Calculated properties

Crystal; Space group; Case; Theory; Remark; Result; observed
monoclinic Sn2CuAg5; Pm; In at the Sn position (In_Sn) (site 2 of 2), on 1 of 8 sublattice sites; DFT (r2SCAN); doubtful: it includes the strain energy of another functional's geometry; ΔE_sub -0.37 eV; -
alpha-GaGeTe; -; isolated sheet, layer number N = 1; r2SCAN+D3(BJ); -; theoretical smallest valence-to-conduction band gap at the same k-point 1.241 eV; -
orthorhombic PbZnMnTi(110) surface; Pmm2; 9.4 Å slab; DFT (PBEsol); doubtful; work function Φ 4.11 eV; -
β-Si3N4; P6_3/m; In at the Si position (In_Si), on 1 of 12 sublattice sites; PW91; doubtful: it includes the strain energy of another functional's geometry; ΔE_sub 5.79 eV; -
monoclinic NiPtV; C2/c; -; DFT (PBEsol); -; formation energy from the elements -0.45 eV per atom; -
orthorhombic Sb2Te3; Pnma; isolated sheet, layer number N = 1; DFT-LDA; -; formation energy from the elements 0.00 eV per atom; -
CoPd; P-3m1; -; PET-OMat-S (machine-learned potential); -; formation energy from the elements 0.03 eV per atom; -
MoCrC2; P-3m1; (10-10) surface, 4.9 Å film; SevenNet-0 (machine-learned potential); -; surface energy per unit area 1.56 J/m²; -
monoclinic Al5Cu4Au; Cm; -; PET-OMat-S (machine-learned potential); without LO-TO splitting; top zone-centre optical mode 354 1/cm; -
hexagonal AlTi(11-20) surface; P-6m2; 5.8 Å slab; DFT (PBE); -; "mean nearest-neighbor separation 2.710 Å; geometric slab thickness excluding atomic radii 4.186 Å; shortest interatomic contact 2.674 Å"; -
cubic TiSrO3; Pm-3m; -; hybrid DFT (HSE06); -; theoretical electronic band gap 3.20 eV; band gap 3.2 eV (298 K)
trigonal AlGaInAs3; P3m1; -; DFT-LDA; -; "arithmetic mean of the Voigt and Reuss shear moduli 36.98 GPa; E_Hill 94.32 GPa; elastic stiffness constant C11 124.8 GPa; elastic stiffness constant C12 44.51 GPa; elastic stiffness constant C13 38.35 GPa"; -
orthorhombic Al3InAs2Sb2; Pmm2; -; GW (G0W0@PBE); -; theoretical electronic band gap 0.95 eV; -
orthorhombic Zr2CSi; Pmc2_1; -; DFT (PBEsol); -; formation energy from the elements -0.54 eV per atom; -
Au3Cd2; C2/m; (001) surface, 14.2 Å film; PBEsol+D3(BJ); -; electronic density of states near the Fermi level (within about 0.2 eV) 0.257 states/eV per atom; -
CsCl-type GaIr; Pm-3m; -; DFT (PBE); -; theoretical electronic band gap 0.00 eV; -
alpha-AlH3; -; Sn at the Al position (Sn_Al), -1.6% (0001) epitaxial strain, dopant fraction 1/16; DFT (PBE); -; "unit-cell edge length a 4.419 Å; c lattice constant 12.21 Å; average distance from the dopant site to its 6 nearest neighbors 1.886 Å; atomic volume change ΔΩ/Ω0 2.778 %"; -
monoclinic HfO2; P21/c; (001) surface, 10.4 Å film; DFT (r2SCAN); doubtful: the cells may differ in a second way, such as a distortion that only some of them made, so their differences needn't come from the stated change; ionization energy 7.40 eV; -
Ba7Ga4As9; Pmmn; Ge substituting for As (site 5 of 5), 1 in 18; DFT (PBE); doubtful; electronic density of states near the Fermi level (within about 0.4 eV) 0.163 states/eV per atom; -
rhombohedral ZnMgSe2; R-3m; neutral Zn vacancy (V_Zn), 28-atom simulation cell; DFT (r2SCAN); doubtful; "total spin magnetic moment of the cell 0.119 μ_B; highest spin magnetic moment among all atomic sites 0.006 μ_B"; -
trigonal Pt3SnS2Se6; P3m1; neutral Se vacancy (V_Se) (site 5 of 6), 36-atom simulation cell; r2SCAN+D3(BJ)-ATM; -; electronic density of states near the Fermi level (within about 0.4 eV) 0.177 states/eV per atom; -
L10 PtPd; -; -; r2SCAN+rVV10; -; "electronic density of states near the Fermi level (within about 0.2 eV) 1.798 states/eV per atom; average band velocity magnitude at EF 3.347 10⁵ m/s"; -
rhombohedral K3SbSe4; R3c; Cl at the Se position (Cl_Se) (4-fold site), on 1 of 16 sublattice sites; DFT (r2SCAN); -; "total spin magnetic moment of the cell 1 μ_B; highest spin magnetic moment among all atomic sites 0.141 μ_B"; -
orthorhombic W2Ti(001) surface; Fmmm; 13.3 Å slab; DFT-LDA; doubtful: it includes the strain energy of another functional's geometry; surface energy per unit area 3.33 J/m²; -
In2Ga5P7; Imm2; neutral Ga-on-P antisite (site 1 of 4), 28-atom cell; DFT (r2SCAN); -; theoretical gap between the highest occupied and lowest unoccupied levels 0.000 eV; -
marcasite-type RuAs2; Pnnm; Ir substituting for Ru, 1 in 8; hybrid DFT (HSE06); doubtful; "total spin magnetic moment of the cell 0.250 μ_B; highest spin magnetic moment among all atomic sites 0.104 μ_B"; -
rhombohedral NbTaLiNaO6; R3; -; DFT-LDA; -; formation energy from the elements -2.96 eV per atom; -
corundum V2O3(0001) surface; -; 4.7 Å slab; DFT (PBEsol); -; "mean nearest-neighbor separation 1.813 Å; geometric slab thickness excluding atomic radii 3.626 Å; shortest interatomic contact 1.779 Å"; -
AgCu2Sn; Cmcm; (001) surface, 8.8 Å film; DFT (PBEsol); -; surface energy per unit area 0.94 J/m²; -
monoclinic PdSeS; P2_1/c; Br at the Se position (Br_Se), on 1 of 8 sublattice sites; DFT (PBEsol); -; "unit-cell edge length a 5.586 Å; lattice constant b 5.687 Å; c lattice constant 7.440 Å; average distance from the dopant site to its 3 nearest neighbors 2.615 Å; atomic volume change ΔΩ/Ω0 -1.256 %"; -
orthorhombic Co4Rh; Immm; -; MACE-MPA-0 (machine-learned potential); without LO-TO splitting; top zone-centre optical mode 217 1/cm; -
4H-ZnS(11-20) surface; -; 3.8 Å slab; DFT-LDA; -; E_vac − E_CBM 3.16 eV; ZnS (zincblende, F-43m): electron affinity 3.9 eV